DFT results

Within HSE06 on r2SCAN geometries, an O atom (bonded to 1 In, 1 Ga and 1 Zn; 3.49 Å from the defect) at an O vacancy holding one H (charge +1; as H on metal; the missing O was bonded to 1 In, 1 Ga and 1 Zn; nearest metals Ga at 1.5 Å, Zn at 2.4 Å, In at 3.3 Å, Zn at 3.4 Å and Zn at 3.4 Å) in InGaZnO₄ in a low-density amorphous state at 5.24 g/cm³ (remark: such values missed their lab check; a learned potential made the glass) is found to have a ¹⁷O NMR quadrupolar coupling parameter C_Q of 5.25 MHz.

Bis(acetylacetonato)dicarbonylruthenium adsorbed on a full inhibitor layer of (dimethylamino)trimethylsilane (bound by SiMe3(NMe2) + H* → SiC3H9* + C2H7N; 2.8 per nm²) on amorphous SiO2 with 4.1 OH per nm² (1.45 nm² cell) was studied in transition-state theory on optB88-vdW//r2SCAN+rVV10 (remark: not checked against measurements; one patch of a glass that a learned potential made; the slab has a lower form; with estimated vibrations), where its Arrhenius activation energy of molecular desorption at 250 °C equals 1.05 eV, its log10 of the molecular desorption rate constant in s⁻¹ at 150 °C equals 6.2, its log10 of the molecular desorption rate constant in s⁻¹ at 250 °C equals 8.6 and its log10 of the molecular desorption rate constant in s⁻¹ at 350 °C equals 10.2.